Cd6Zn2SSe7 [P3m1] by PBEsol -> mean electron effective mass 0.07 m_e
Rb2KWS4 [I-42m] by r2SCAN+SOC -> density of states within about 0.4 eV of the Fermi level 0.568 states/eV per atom
Mo2Pt3Ni [P-6m2] by HSEsol (remark: doubtful: the cells may be in different spin or electronic states, so their differences needn't come from the stated change; without LO-TO splitting) -> highest zone-center phonon frequency 251 cm-1
CdZn4Se4Te [R3m], (11-20) biaxial strain, ε = +1.6% by PBEsol -> energy relative to the unstrained cell 3.898 meV/atom, mean in-plane stress, positive in tension 1.595 GPa
NbRh2Pt [P4/mmm] by PBEsol -> lowest optical phonon at the zone centre (negative if imaginary) 123.3 cm⁻¹, resistivity from phonons at 300 K (in the basal plane) 15.48 μΩ cm, resistivity from phonons at 300 K (along c) 16.79 μΩ cm, electron-phonon coupling constant λ 0.330, electrons' mean free path at 300 K 8.597 nm
MgGeSe2 [P-3m1] by optB88-vdW -> lowest optical phonon at the zone centre (negative if imaginary) 40.88 cm⁻¹
WTiC2 [P-6] by PBEsol -> formation energy -0.01 eV/atom
Ga2Al3P2Sb3 [R3m] by LDA (remark: doubtful: it includes the strain energy of another functional's geometry) -> formation energy -0.22 eV/atom